BHOC(CH3)(CHC(CH3)(O))* → acac* + BH* on Rh(111) (acac: acetylacetonate) was studied in harmonic transition-state theory on rev-vdW-DF2 (remark: this method missed its lab check on barriers), where its log10 k_f(200 °C) in s⁻¹ equals 0.7, its log10 k_f(300 °C) in s⁻¹ equals 3.0, its log10 k_f(400 °C) in s⁻¹ equals 4.6 and its log10 of the backward rate constant in site⁻¹ s⁻¹ at 300 °C and unit coverages equals 7.9. the reaction of adsorbed Al(CH3CH(CH2)CH3)3 with adsorbed CoCl2 to give adsorbed Al(CH3CH(CH2)CH3)3Cl and CoCl on the Al/Co-terminated (110) surface of CoAl was studied in harmonic transition-state theory on optB88-vdW//rev-vdW-DF2 (remark: the same calculation in rev-vdW-DF2 missed its lab check on barriers; the program warned about an electronic state; only an estimate, as no saddle converged), where its log10 of the forward rate constant in site⁻¹ s⁻¹ at 200 °C and unit coverages equals 12.3, its log10 of the forward rate constant in site⁻¹ s⁻¹ at 300 °C and unit coverages equals 12.3, its log10 of the forward rate constant in site⁻¹ s⁻¹ at 400 °C and unit coverages equals 12.2 and its log10 of the backward rate constant in site⁻¹ s⁻¹ at 300 °C and unit coverages equals 10.0. CCN(ads) → C2(ads) + N(ads) on Si-terminated IrSi(011) (axes b < a < c) was studied in harmonic transition-state theory on optB88-vdW//rev-vdW-DF2 (remark: the same calculation in rev-vdW-DF2 missed its lab check on barriers; a much lower path may exist), where its log10 k_f(200 °C) in s⁻¹ equals -15.6, its log10 k_f(300 °C) in s⁻¹ equals -10.7, its log10 k_f(400 °C) in s⁻¹ equals -7.1 and its log10 of the backward rate constant in site⁻¹ s⁻¹ at 300 °C and unit coverages equals 0.6. the reaction MoCp(CO)2* → Mo(CO)2* + (Cp)* on Mo(110) precovered with 11.4 O per nm² (1.75 nm² surface supercell) was studied in harmonic transition-state theory on rev-vdW-DF2 (remark: this method missed its lab check on clean surfaces' barriers; the layer has a lower arrangement that the search missed; the barrier may be far too high, as the path may not begin at the reactant's lowest pose), where its log10 k_f(200 °C) in s⁻¹ equals -27.8, its log10 k_f(300 °C) in s⁻¹ equals -20.3 and its log10 k_f(400 °C) in s⁻¹ equals -14.9. Al(C2H5)Cl2* → Al(C2H5)Cl* + Cl* on the Al-terminated RuAl(100) surface was studied in harmonic transition-state theory on r²SCAN+rVV10//rev-vdW-DF2 (remark: the same calculation in rev-vdW-DF2 missed its lab check on barriers), where its log10 k_f(200 °C) in s⁻¹ equals 6.1, its log10 k_f(300 °C) in s⁻¹ equals 7.3, its log10 k_f(400 °C) in s⁻¹ equals 8.1, its log10 of the backward rate constant in site⁻¹ s⁻¹ at 300 °C and unit coverages equals 11.9 and its base-10 logarithm of the reactive sticking coefficient at 300 °C equals 0.0. the reaction NiCp2* → Ni(cyclo[CCHCHCHCH])(Cp)* + H* on Ni/Si-terminated NiSi(111) precovered with 2.6 Si per nm² (1.54 nm² surface supercell) was studied in harmonic transition-state theory on optB88-vdW//rev-vdW-DF2 (remark: the same calculation in rev-vdW-DF2 missed its lab check on clean surfaces' barriers; may be too fast, as any rise to the separated fragments isn't counted), where its log10 k_f(200 °C) in s⁻¹ equals 3.6, its log10 k_f(300 °C) in s⁻¹ equals 5.5, its log10 k_f(400 °C) in s⁻¹ equals 6.8 and its base-10 logarithm of the reactive sticking coefficient at 300 °C equals -0.2. Within harmonic transition-state theory on RPBE//rev-vdW-DF2, the reaction Ru(CH3CH)* → Ru* + CH3CH* on Ru(10-11) (remark: an earlier saddle may be higher) is found to have a log10 k_f(200 °C) in s⁻¹ of 8.5, a log10 k_f(300 °C) in s⁻¹ of 9.3, a log10 k_f(400 °C) in s⁻¹ of 9.8 and a log10 of the backward rate constant in site⁻¹ s⁻¹ at 300 °C and unit coverages of 6.6. Within harmonic transition-state theory on RPBE//rev-vdW-DF2, CH3C(CH2)OH* → CH3C(CH)OH* + H* on the Si-terminated CoSi2(111) surface is found to have a log10 k_f(200 °C) in s⁻¹ of 7.5, a log10 k_f(300 °C) in s⁻¹ of 8.4, a log10 k_f(400 °C) in s⁻¹ of 9.0, a log10 of the backward rate constant in site⁻¹ s⁻¹ at 300 °C and unit coverages of 7.2 and a base-10 logarithm of the reactive sticking coefficient at 300 °C of -7.8. the reaction SiH3Cl* → SiH2Cl* + H* on Si-terminated NbSi2(10-12) was studied in harmonic transition-state theory on optB88-vdW//rev-vdW-DF2 (remark: the same calculation in rev-vdW-DF2 missed its lab check on barriers), where its log10 k_f(200 °C) in s⁻¹ equals 13.0, its log10 k_f(300 °C) in s⁻¹ equals 13.1, its log10 k_f(400 °C) in s⁻¹ equals 13.1, its log10 of the backward rate constant in site⁻¹ s⁻¹ at 300 °C and unit coverages equals 9.7 and its base-10 logarithm of the reactive sticking coefficient at 300 °C equals 0.0. H transfer from adsorbed CH2NH2 to the Mo/Si-terminated tetragonal MoSi2(110) surface to give CHNH2* and H* was studied in harmonic transition-state theory on r²SCAN+rVV10//rev-vdW-DF2 (remark: the same calculation in rev-vdW-DF2 missed its lab check on barriers), where its log10 k_f(200 °C) in s⁻¹ equals 5.2, its log10 k_f(300 °C) in s⁻¹ equals 6.5, its log10 k_f(400 °C) in s⁻¹ equals 7.4 and its log10 of the backward rate constant in site⁻¹ s⁻¹ at 300 °C and unit coverages equals 6.2. the reaction Ti(N(CH3)2)4* → Ti(N(CH3)2)3* + N(CH3)2* on Si-terminated C54-TiSi2(111) precovered with 8.8 Cl per nm² (1.82 nm² cell) was studied in harmonic transition-state theory on r²SCAN+rVV10//rev-vdW-DF2 (remark: the same calculation in rev-vdW-DF2 missed its lab check on clean surfaces' barriers; the surface itself rearranges; an adsorbed state may be short-lived; only a state on top of the layer, and a chemisorbed one may have been missed; the layer rearranges into a higher form than its reference, and a lower one may exist; may include a further rebuilding of the surface; only an estimate, as no saddle converged; may be too fast, as any rise to the separated fragments isn't counted), where its log10 k_f(200 °C) in s⁻¹ equals 6.0, its log10 k_f(300 °C) in s⁻¹ equals 6.5 and its log10 k_f(400 °C) in s⁻¹ equals 6.8. Within harmonic transition-state theory on rev-vdW-DF2, the elementary step SiCl3CH3* + * → SiCl2CH3* + Cl* on Cu(111) (remark: this method missed its lab check on barriers) is found to have a log10 k_f(200 °C) in s⁻¹ of 3.7, a log10 k_f(300 °C) in s⁻¹ of 5.3, a log10 k_f(400 °C) in s⁻¹ of 6.4, a log10 of the backward rate constant in site⁻¹ s⁻¹ at 300 °C and unit coverages of 0.6 and a base-10 logarithm of the reactive sticking coefficient at 300 °C of -7.5. dissociation of adsorbed SiH3N(CH3)2 into SiH2N(CH3)2* and H* on Si-terminated t-WSi2(112) (tetragonal) was studied in harmonic transition-state theory on optB88-vdW//rev-vdW-DF2 (remark: the same calculation in rev-vdW-DF2 missed its lab check on barriers; the saddle has no imaginary mode on a rigid slab), where its log10 k_f(200 °C) in s⁻¹ equals 8.2, its log10 k_f(300 °C) in s⁻¹ equals 8.8, its log10 k_f(400 °C) in s⁻¹ equals 9.2, its log10 of the backward rate constant in site⁻¹ s⁻¹ at 300 °C and unit coverages equals 0.3 and its base-10 logarithm of the reactive sticking coefficient at 300 °C equals 0.0. scission of chemisorbed Ni(CH2CHCH2) into adsorbed Ni and adsorbed CH2CHCH2 on Al/Ni-terminated NiAl(110) was studied in harmonic transition-state theory on rev-vdW-DF2 (remark: this method missed its lab check on barriers), where its log10 k_f(200 °C) in s⁻¹ equals -1.2, its log10 k_f(300 °C) in s⁻¹ equals 1.1, its log10 k_f(400 °C) in s⁻¹ equals 2.6 and its log10 of the backward rate constant in site⁻¹ s⁻¹ at 300 °C and unit coverages equals 9.1. the decomposition of surface-bound NCCN to 2 surface-bound CN fragments on the Ir(111) facet was studied in harmonic transition-state theory on optB88-vdW//rev-vdW-DF2 (remark: the same calculation in rev-vdW-DF2 missed its lab check on barriers), where its log10 k_f(200 °C) in s⁻¹ equals 4.2, its log10 k_f(300 °C) in s⁻¹ equals 5.7, its log10 k_f(400 °C) in s⁻¹ equals 6.8 and its log10 of the backward rate constant in site⁻¹ s⁻¹ at 300 °C and unit coverages equals 0.7. Within harmonic transition-state theory on r²SCAN+rVV10//rev-vdW-DF2, the decomposition of adsorbed MoO(OH)Cl to adsorbed MoOCl and OH over the Mo/N-terminated (001) surface of β-Mo2N (remark: the same calculation in rev-vdW-DF2 missed its lab check on barriers) is found to have a log10 k_f(200 °C) in s⁻¹ of 5.8, a log10 k_f(300 °C) in s⁻¹ of 7.0, a log10 k_f(400 °C) in s⁻¹ of 7.9 and a log10 of the backward rate constant in site⁻¹ s⁻¹ at 300 °C and unit coverages of 9.4. Within harmonic transition-state theory on rev-vdW-DF2, the reaction Ti(CH3)(Cp)* → Ti(Cp)* + CH3* on Al-terminated Al3Ti(110) (remark: this method missed its lab check on barriers) is found to have a log10 k_f(200 °C) in s⁻¹ of 9.5, a log10 k_f(300 °C) in s⁻¹ of 10.1, a log10 k_f(400 °C) in s⁻¹ of 10.5 and a log10 of the backward rate constant in site⁻¹ s⁻¹ at 300 °C and unit coverages of 7.6. Within harmonic transition-state theory on optB88-vdW//rev-vdW-DF2, CH3N* dissociation to CH3* + N* on Si-terminated RhSi(011), a MnP-type structure indexed with b < a < c (remark: the same calculation in rev-vdW-DF2 missed its lab check on barriers) is found to have a log10 k_f(200 °C) in s⁻¹ of -9.2, a log10 k_f(300 °C) in s⁻¹ of -5.3, a log10 k_f(400 °C) in s⁻¹ of -2.6 and a log10 of the backward rate constant in site⁻¹ s⁻¹ at 300 °C and unit coverages of -7.1. Within harmonic transition-state theory on rev-vdW-DF2, CCCHCHCC* → CCCHCCC* + H* on Al/Ir-terminated IrAl(110) (remark: this method missed its lab check on barriers; a much lower path may exist) is found to have a log10 k_f(200 °C) in s⁻¹ of -6.4, a log10 k_f(300 °C) in s⁻¹ of -2.8, a log10 k_f(400 °C) in s⁻¹ of -0.3 and a log10 of the backward rate constant in site⁻¹ s⁻¹ at 300 °C and unit coverages of 2.8. Within harmonic transition-state theory on RPBE//rev-vdW-DF2, the surface reaction CH3N* → CH3* + N* on the Al-terminated γ-TiAl(110) surface is found to have a log10 k_f(200 °C) in s⁻¹ of 2.3, a log10 k_f(300 °C) in s⁻¹ of 4.2 and a log10 k_f(400 °C) in s⁻¹ of 5.5. CH2C(CH2)NC* → CH2CCH2* + CN* over Ni-terminated δ-Ni2Si (100) (b < a < c) was studied in harmonic transition-state theory on rev-vdW-DF2 (remark: this method missed its lab check on barriers), where its log10 k_f(200 °C) in s⁻¹ equals -0.2, its log10 k_f(300 °C) in s⁻¹ equals 2.3, its log10 k_f(400 °C) in s⁻¹ equals 4.0 and its log10 of the backward rate constant in site⁻¹ s⁻¹ at 300 °C and unit coverages equals 1.8. Within harmonic transition-state theory on RPBE//rev-vdW-DF2, the reaction NH3* + Br* → NH2* + HBr* on Si-terminated ZrSi2(021) (axes c < a < b) is found to have a log10 of the forward rate constant in site⁻¹ s⁻¹ at 200 °C and unit coverages of -0.9, a log10 of the forward rate constant in site⁻¹ s⁻¹ at 300 °C and unit coverages of 1.5, a log10 of the forward rate constant in site⁻¹ s⁻¹ at 400 °C and unit coverages of 3.2 and a log10 of the backward rate constant in site⁻¹ s⁻¹ at 300 °C and unit coverages of 8.7. Within harmonic transition-state theory on rev-vdW-DF2, the reaction ScCp2Cl* → ScCpCl* + (Cp)* on Al/Sc-terminated Al3Sc(111) (remark: this method missed its lab check on barriers; DFT didn't follow the whole path) is found to have a log10 k_f(200 °C) in s⁻¹ of 10.4, a log10 k_f(300 °C) in s⁻¹ of 10.7, a log10 k_f(400 °C) in s⁻¹ of 11.0, a log10 of the backward rate constant in site⁻¹ s⁻¹ at 300 °C and unit coverages of 3.3 and a base-10 logarithm of the reactive sticking coefficient at 300 °C of 0.0. Within harmonic transition-state theory on RPBE//rev-vdW-DF2, the elementary step C2H5* + * → CH3CH* + H* on Co(0001) is found to have a log10 k_f(200 °C) in s⁻¹ of 9.5, a log10 k_f(300 °C) in s⁻¹ of 10.2, a log10 k_f(400 °C) in s⁻¹ of 10.7 and a log10 of the backward rate constant in site⁻¹ s⁻¹ at 300 °C and unit coverages of 7.7. CH2CHCHC* → CHCHCHC* + H* on Al/Rh-terminated RhAl(110) was studied in harmonic transition-state theory on r²SCAN+rVV10//rev-vdW-DF2 (remark: the same calculation in rev-vdW-DF2 missed its lab check on barriers), where its log10 k_f(200 °C) in s⁻¹ equals 6.7, its log10 k_f(300 °C) in s⁻¹ equals 7.9, its log10 k_f(400 °C) in s⁻¹ equals 8.7 and its log10 of the backward rate constant in site⁻¹ s⁻¹ at 300 °C and unit coverages equals 6.3. the reaction MoCl5* + Si* → MoCl4* + SiCl* on Si-terminated Mo3Si(110) was studied in harmonic transition-state theory on optB88-vdW//rev-vdW-DF2 (remark: the same calculation in rev-vdW-DF2 missed its lab check on barriers; a lower path, on which other bonds change too, may exist), where its log10 of the forward rate constant in site⁻¹ s⁻¹ at 200 °C and unit coverages equals 6.0, its log10 of the forward rate constant in site⁻¹ s⁻¹ at 300 °C and unit coverages equals 7.2, its log10 of the forward rate constant in site⁻¹ s⁻¹ at 400 °C and unit coverages equals 8.1 and its log10 of the backward rate constant in site⁻¹ s⁻¹ at 300 °C and unit coverages equals 3.6. Within harmonic transition-state theory on rev-vdW-DF2, AlH(CH3)2F* → Al(CH3)2F* + H* on the Al-terminated Al3Ta(110) surface (remark: this method missed its lab check on barriers; an earlier saddle may be higher; no saddle was found on the path) is found to have a log10 k_f(200 °C) in s⁻¹ of 9.6, a log10 k_f(300 °C) in s⁻¹ of 10.0 and a log10 k_f(400 °C) in s⁻¹ of 10.4. Within harmonic transition-state theory on RPBE//rev-vdW-DF2, HCO* → CH* + O* on the Si-terminated NiSi2(111) surface is found to have a log10 k_f(200 °C) in s⁻¹ of 0.4, a log10 k_f(300 °C) in s⁻¹ of 2.7, a log10 k_f(400 °C) in s⁻¹ of 4.3 and a log10 of the backward rate constant in site⁻¹ s⁻¹ at 300 °C and unit coverages of 1.3. the reaction CH3C(O)NC* + O* → CH2C(O)NC* + OH* on the Ni(111) surface was studied in harmonic transition-state theory on RPBE//rev-vdW-DF2, where its log10 of the forward rate constant in site⁻¹ s⁻¹ at 200 °C and unit coverages equals -2.5, its log10 of the forward rate constant in site⁻¹ s⁻¹ at 300 °C and unit coverages equals 0.1, its log10 of the forward rate constant in site⁻¹ s⁻¹ at 400 °C and unit coverages equals 1.9 and its log10 of the backward rate constant in site⁻¹ s⁻¹ at 300 °C and unit coverages equals 13.0. the reaction SiI* → I* + Si* on Co/Si-terminated CoSi(100) was studied in harmonic transition-state theory on optB88-vdW//rev-vdW-DF2 (remark: the same calculation in rev-vdW-DF2 missed its lab check on barriers), where its log10 k_f(200 °C) in s⁻¹ equals 10.6, its log10 k_f(300 °C) in s⁻¹ equals 10.9, its log10 k_f(400 °C) in s⁻¹ equals 11.1 and its log10 of the backward rate constant in site⁻¹ s⁻¹ at 300 °C and unit coverages equals 12.1.